DFT results

Formula, Space group, Case, Theory, Remark, Result
cubic MgRh₄Se₈, "F-43m, no. 216", "(001) surface plane, 10.4 Å thick layer", PET-MAD-S 1.6 (machine-learned potential), -, surface energy σ 0.39 J/m2
orthorhombic Zr₃GaN, "Cmcm, no. 63", "(110) surface plane, 6.4 Å thick layer", r2SCAN+D3(BJ)-ATM, -, electronic density of states near the Fermi level (within about 0.2 eV) 0.952 states/eV per atom
LaAuGaAl2, Imm2, "(100) surface, 6.5 Å film", HSE03, -, calculated bandgap 0.00 eV
monoclinic Cs₄HClBr₂, "P2/m, no. 10", "S dopant on a Br site (site 2 of 2), 1 of 8 replaced", DD-r2SCANH, -, calculated highest occupied to lowest unoccupied eigenvalue gap 3.409 eV; total magnetization of the cell 1 Bohr magnetons; max. atomic spin moment ms 0.911 Bohr magnetons
trigonal Zr₃NiCu₂Al₃, "P31m, no. 157", "Ag dopant on a Cu site, 1 of 6 replaced", DFT-PBEsol, -, electronic density of states near the Fermi level (within about 0.4 eV) 0.589 states/eV per atom
rhombohedral La₂PbI₂, "R-3m, no. 166", "neutral Pb vacancy, supercell of 35 atoms", r2SCAN+D3(BJ), -, average outward displacement of the defect's nearest neighbors 0.005 Å; maximum displacement of a host atom from its unrelaxed position 0.059 Å
tetragonal Sc₂NiAl₄Si₂, "I4/mmm, no. 139", "(101) surface plane, 7.8 Å thick layer", SevenNet-0 (machine-learned potential), -, surface energy σ 1.16 J/m2
monoclinic Al₅GaS₆, "Cm, no. 8", -, PBEsol+D3(BJ), doubtful: it includes the strain energy of another functional's geometry, mixing enthalpy with respect to C2/m GaS and C2/m AlS 3.542 meV atom⁻¹
tetragonal Mg₂Zn₃S₄Se, "I-4m2, no. 119", "(100) surface plane, 5.8 Å thick layer", DFT-PBEsol, -, ionization potential (IP) 5.71 eV
tetragonal MnGe₂, "I4/mcm, no. 140", "(100) surface plane, 11.7 Å thick layer", hybrid DFT (HSE06), -, calculated bandgap 0.00 eV
trigonal MgLaIr₂Ge₂, "P-3m1, no. 164", "(10-10) surface plane, 11.2 Å thick layer", DFT-PBEsol, -, avg. NN distance rNN 2.583 Å; slab thickness between the outermost nuclei 10.02 Å; closest atom–atom distance 2.325 Å
tetragonal HfNi₄Al₃, "P4/mmm, no. 123", "neutral Al-on-Hf antisite, 32-atom supercell, referenced to the pure elements", DFT (r2SCAN), -, E_f -0.11 eV
BaNi2Al9, P6/mmm, "Fe substituting for Al (2-fold site), 1 in 18", DFT (LDA), doubtful: it includes the strain energy of another functional's geometry, substitution energy E_sub 0.83 eV
orthorhombic Cu₂ZnSnO₄, "Pmm2, no. 25", "Al dopant on a Zn site, 1 of 4 replaced", PET-OMat-S (machine-learned potential), doubtful: it includes the strain energy of another functional's geometry, substitution energy E_sub -2.83 eV
FeRh5Ga4, P4/mmm, "(110) surface, 4.2 Å film", AM05, -, WF 4.62 eV
monoclinic Ag₃In₂GaSe₆, "C2, no. 5", "Zn dopant on an In site (site 1 of 3), 1 of 4 replaced", hybrid DFT (HSE06), doubtful: it includes the strain energy of another functional's geometry, substitution energy E_sub 0.96 eV